DFT results

compound & system & method & remark & electric quadrupole coupling constant C_Q of the O-17 nucleus [MHz] \\
\hline
InGaZnO$_4$ quenched into the amorphous state at 3 K ps⁻¹ & O atom (bonded to 1 In and 3 Zn; to 1 In and 2 Zn without the defect; 2.68 Å from the defect) at interstitial H (charge -1; as H on metal; nearest metals Ga at 1.6 Å, In at 2.1 Å, Zn at 2.6 Å, Zn at 3.2 Å and Zn at 3.3 Å) & HSE06 on r2SCAN geometries & such values missed their lab check; a learned potential made the glass; usually not the lowest form at this charge; includes a lasting rearrangement of the glass & 4.58 \\